DFT (PBE) run on TaVSi2 in Cmmm finished: volumetric mass density = 8.228 g cm⁻³, mean nearest-neighbour distance = 2.502 Å, a = 3.424 Å, b = 4.522 Å, c = 7.508 Å, mean distance between the vanadium site and the 12 closest atoms = 2.723 Å
DFT (PBEsol) run on HfNi6Ge3Si3 in P-6m2 finished: heat of formation = -0.51 eV atom⁻¹
HSE06@PBE run on AgLi3H8N4 in I-4 finished: calculated minimum direct energy gap = 3.557 eV
DFT (PBEsol) run on Cu2VSc in P4/mmm finished: net magnetization = 0.38 Bohr magnetons per atom
rigid-ion Morse (force field) run on Zn2Ca3O5 in R-3m finished: modulus of rigidity (Hill average) = 57.07 GPa, E_Hill = 150.1 GPa, elastic stiffness constant C11 = 185.9 GPa, elastic stiffness constant C12 = 113.3 GPa, elastic stiffness constant C13 = 93.69 GPa, elastic stiffness constant C33 = 245.0 GPa
rSCAN run on MoPdGe in P4/nmm finished: heat of formation = -0.08 eV atom⁻¹
PET-MAD-S 1.6 (machine-learned potential) run on Sb4Se2STe3 in Cm, (010) biaxial strain, ε = +4.5% (remark: doubtful: it relaxed to a cell whose proportions differ from the given one's by over 8%) finished: average volume per atom = 33.5 Å³/atom
DFT (PBE) run on Pt2Ni2GeSi3 in Pm, -0.8% [010] uniaxial strain (remark: doubtful: the k-mesh, or the interpolation on it, may be too coarse) finished: density of electronic states g(E) within roughly 0.2 eV on either side of the Fermi level = 0.298 states/eV per atom
DFT (PBEsol) run on cubic SrTiO3 in Pm-3m finished: calculated minimum direct energy gap = 2.197 eV [observed: smallest direct gap = 3.75 eV (cubic perovskite, Γ-Γ)]
PET-MAD-S 1.6 (machine-learned potential) run on PbMgSSe in P3m1 finished: B_0 = 55 GPa
DFT (PBEsol) run on hafnium titanate in Pmc21, (100) biaxial strain, ε = -0.75% (remark: without LO-TO splitting) finished: ω_max(Γ) = 974 cm^-1
PBE+D3 run on AlGaLu2O6 in R3 finished: average volume per atom = 10.9 Å³/atom
DFT (r2SCAN) run on Cr2PbTlF9 in C2/c finished: maximum spin magnetic moment on a single atom = 2.860 μB
DFT (PBEsol) run on MoSSe in P3m1 (remark: doubtful: it includes the strain energy of another functional's geometry) finished: heat of formation = -0.83 eV atom⁻¹
DFT (PBEsol) run on SnSi2 in P3m1, biaxially strained by -3.6% in the (0001) plane, cell otherwise fixed finished: density of electronic states g(E) within roughly 0.4 eV on either side of the Fermi level = 0.208 states/eV per atom
MACE-MPA-0 (machine-learned potential) run on Cu2CoTi in Pmmm (remark: without LO-TO splitting) finished: ω_max(Γ) = 250 cm^-1